* Mo (110), bare, reaction InMe3 → InMe2* + Me* (InMe3 = trimethylindium) at a full inhibitor layer of (dimethylamino)trimethylsilane (bound by SiMe3(NMe2) → SiC5H14N* + ½ H2; 2.0 per nm²), in-plane cell area 1.54 nm²: optB88-vdW//r2SCAN+rVV10 (remark: not checked against measurements; other bonds change too; the inhibitors move aside, over an unknown barrier) E(adsorbed products) − E(separated reactants) -1.80 eV
* dissociative electron capture by gaseous TeF5 to give TeF4 + F⁻: ωB97M-V//ωB97X-D3(BJ) (remark: not checked against measurements) thermochemical threshold at 0 K -1.67 eV
* Ru (0001), bare, reaction [C6H6N]* + Ru(PhEt)(Et-chd) → [C6H6N]Ru(PhEt)* + Et-chd (Ru(PhEt)(Et-chd) = (1-ethyl-1,4-cyclohexadiene)(ethylbenzene)ruthenium) at a full inhibitor layer of aniline (bound by aniline → C6H6N* + ½ H2; 1.9 per nm²), less one molecule per cell,, at a gas pressure of 10 Pa, in a 1.57 nm² simulation cell: transition-state theory on optB88-vdW//r2SCAN+rVV10 (remark: not checked against measurements; a spectator ligand has slipped on or left its metal; from a constrained structure, not a true saddle; with estimated vibrations) log10 of the net rate per site in s⁻¹ at 150 °C, for this reaction in the absence of competing ones -23.8, log10 of the net rate per site in s⁻¹ at 250 °C, for this reaction in the absence of competing ones -16.8, log10 of the net rate per site in s⁻¹ at 350 °C, for this reaction in the absence of competing ones -12.0
* amorphous In-Ga-Zn oxide (In:Ga:Zn = 1:1:2), O atom (neighbours Zn at 1.81 Å (which has 3 O), Zn at 1.97 Å (4 O), In at 2.08 Å (4 O); 3.97 Å from the defect) at an O vacancy holding one H (charge 0; as H on metal; the missing O was bonded to 3 In and 1 Zn; nearest metals Zn at 1.9 Å, In at 2.2 Å, In at 2.8 Å, In at 3.4 Å and Zn at 3.8 Å): r2SCAN meta-GGA (remark: not checked against measurements; a learned potential made the glass; this form is never the stable one in HSE06) ¹⁷O isotropic hyperfine coupling constant -50.5 MHz, principal value of A(¹⁷O) with the smallest magnitude -28.3 MHz, oxygen-17 principal hyperfine parameter A of intermediate magnitude -28.6 MHz, largest-magnitude ¹⁷O A-tensor principal component -94.4 MHz